Compound	Space group	Method	Remark	Alloy formation enthalpy from the P4cc parent compounds WMoO₆ and CrMoO₆ [meV/atom]
CrWMo2O12	P4	DFT-LDA	doubtful: it includes the strain energy of another functional's geometry	25.69